SiCl3I(ads) → SiCl3(ads) + I(ads) on hexagonal MoSi2(10-11) (Si termination) | RPBE//rev-vdW-DF2 (remark: the reactant is unbound in this method, so this means little) | activation barrier from the adsorbed reactant: 0.60 eV